reaction Al(CH3)3Cl* → Al(CH3)2Cl* + CH3* on Al/Cu-terminated θ-CuAl2(101) by rev-vdW-DF2 (remark: this method puts whole depositions too far uphill) => reaction energy relative to isolated adsorbed species, without coadsorbate interactions -0.73 eV
elementary step HCHO* → CH2* + O* on the Ir(111) surface precovered by 2.5 Me-amd nm⁻², 1.61 nm² cell, Me-amd: N,N'-dimethylacetamidinate by harmonic transition-state theory on optB88-vdW//rev-vdW-DF2 (remark: the same calculation in rev-vdW-DF2 missed its lab check on clean surfaces' barriers) => log10(k_1/s⁻¹), forward step, T = 200 °C 2.0, log10(k_1/s⁻¹), forward step, T = 300 °C 3.9, log10(k_1/s⁻¹), forward step, T = 400 °C 5.3, log10 of the backward rate constant in site⁻¹ s⁻¹ at 300 °C and unit coverages 3.6
RuTi (Pm-3m, no. 221), interstitial F diffusion, under 1 bar of F2, as if the solution stayed dilute and no compound formed by r2SCAN+rVV10 + harmonic transition-state theory on rescaled r2SCAN geometries and vibrations (remark: not checked against measurements) => log₁₀[Φ/(atoms m⁻¹ s⁻¹)] at 100 °C 0.3, log₁₀[Φ/(atoms m⁻¹ s⁻¹)] at 400 °C 8.1, log₁₀[Φ/(atoms m⁻¹ s⁻¹)] at 800 °C 11.8
bare Cu(111) plus 9.1 Cl/nm², one impact of a neutral 15 eV Ar atom, incident along the normal, on a line that passes 0.84 Å from Cl 1.6 Å above the top and 0.17 Å from Cu 0.4 Å below the top, slab at 0 K, depths below the host's highest atom, negative above it by r2SCAN molecular dynamics (remark: the total energy wasn't well conserved; one trajectory, not a mean) => projectile's kinetic energy 53.9 fs into the simulation 3.11 eV, projectile's kinetic energy 70.5 fs into the simulation 3.19 eV, projectile's kinetic energy 102.9 fs into the simulation 3.25 eV, projectile's kinetic energy 145.6 fs into the simulation 0.79 eV, projectile's kinetic energy 203.7 fs into the simulation 1.34 eV, projectile's kinetic energy 257.3 fs into the simulation 1.43 eV
monoclinic HfO2, defect pair of a Ba-for-Hf substitution and a W-for-Hf substitution (BaHf–WHf), charge 0 by r2SCAN => net atomic charge from Bader analysis for one O atom 3.1 Å from the center of the defect -1.25 e, net atomic charge from Bader analysis for one O atom 3.3 Å from the center of the defect -1.28 e, net atomic charge from Bader analysis for one O atom 3.4 Å from the center of the defect -1.35 e, mean QTAIM charge q(O) of 2 atoms 3.7 Å from the centre of the defect -1.29 e, net atomic charge from Bader analysis for one O atom 3.8 Å from the center of the defect -1.33 e, net atomic charge from Bader analysis for one O atom 4.2 Å from the center of the defect -1.34 e
amorphous Si2N2O surface with 1.7 NH2/nm², 3.4 OH/nm² and 3.4 NH/nm², etch step (*NH)2(*O)Si(OH) + H2O(g) + H2O(g) → (*NH)2Si(OH)2 + *OH + H2O(g) (H2O breaking the Si-O back bond, with a second H2O as the proton's relay), at the Si that starts bonded to O at 1.62, O at 1.66, N at 1.70 and N at 1.73 Å, whose 1.66 Å bond breaks, 1.18 nm² cell by transition-state theory on rev-vdW-DF2//r2SCAN+rVV10 (remark: r2SCAN+rVV10 missed its lab check on barriers; its edge-sharing tetrahedra may be unusually reactive; one patch of a glass that a learned potential made; one site of one small amorphous model; the surface is metastable, as it has a lower form) => log10 of the rate constant in s⁻¹ for passage from the adsorbed state through the TS at 25 °C -24.3, log10 of the rate constant in s⁻¹ for passage from the adsorbed state through the TS at 250 °C -8.9, log10 of the rate constant in s⁻¹ for passage from the adsorbed state through the TS at 600 °C -0.7
non-crystalline In-Ga oxide of metal composition In:Ga = 1:5, Ga atom (bonded to 5 O; to 4 O without the defect; 2.63 Å from the defect) at interstitial H (charge +1; as a hydroxyl; nearest metals Ga at 2.5 Å, Ga at 2.6 Å, In at 2.8 Å, Ga at 2.8 Å and Ga at 2.8 Å) by r2SCAN (remark: such values missed their lab check; a learned potential made the glass; includes a lasting rearrangement of the glass) => gallium-71 quadrupolar coupling C_Q 26.0 MHz, electric field gradient asymmetry parameter 0.50
TiSi2 (Cmcm, no. 63), vanadium-for-Ti substitution, rich limits set by the pure elements or spontaneous vacancies, ignoring other compounds by optB86b-vdW on r2SCAN geometries (remark: not checked against measurements) => defect formation energy of dissolved V, Ti-rich chemical potentials, bulk V reference 0.94 eV, defect formation energy of dissolved V, Si-rich chemical potentials, bulk V reference -0.76 eV